{"formula": "orthorhombic SrV3O7 (strontium vanadium oxide)", "sg": "Pmmn, orthorhombic", "case": "Nb dopant on a vanadium site (Nb_V) (9-fold site), on 1 of 12 sublattice sites", "xc": "r2SCAN+rVV10", "remark": "doubtful: the cell's symmetry or starting geometry may have kept it from a lower structure", "substitutional energy [eV]": 0.27}
{"formula": "monoclinic ZrS3 (zirconium sulfide)", "sg": "P2_1/m, monoclinic", "case": "Ge dopant on a S site (GeS) (site 2 of 3), on 1 of 24 sublattice sites", "xc": "PET-OMat-S+D3(BJ) (machine-learned potential)", "substitutional energy [eV]": 1.79}
{"formula": "rhombohedral Li2TaBiO6 (lithium tantalum bismuth oxide)", "sg": "R3, rhombohedral", "case": "W dopant on a Ta site (WTa), on 1 of 4 sublattice sites", "xc": "r2SCAN meta-GGA", "substitutional energy [eV]": 2.26}
{"formula": "delafossite PdCoO2", "case": "Y dopant on a Pd site (YPd), on 1 of 7 sublattice sites", "xc": "DFT (PBEsol)", "substitutional energy [eV]": -3.69}
{"formula": "MnIr3Al2", "sg": "P-3m1", "case": "Ge substituting for Al, 1 in 12", "xc": "SevenNet-0 (machine-learned potential)", "substitutional energy [eV]": 1.27}
{"formula": "monoclinic In7AlAs5Sb3", "sg": "Pm, monoclinic", "case": "Si dopant on an As site (SiAs) (site 1 of 5), on 1 of 10 sublattice sites", "xc": "MACE-MPA-0+D3(BJ) (machine-learned potential)", "substitutional energy [eV]": 1.03}
{"formula": "rhombohedral MgCN2", "sg": "R-3m, rhombohedral", "case": "Bi dopant on a Mg site (BiMg), on 1 of 8 sublattice sites", "xc": "DFT (PBEsol)", "substitutional energy [eV]": 5.99}
{"formula": "triclinic ordered Hg0.25Zn0.75Te", "sg": "P1, triclinic", "case": "Sb dopant on a Te site (SbTe) (site 4 of 4), on 1 of 16 sublattice sites", "xc": "DFT-LDA", "remark": "doubtful: it includes the strain energy of another functional's geometry", "substitutional energy [eV]": 1.19}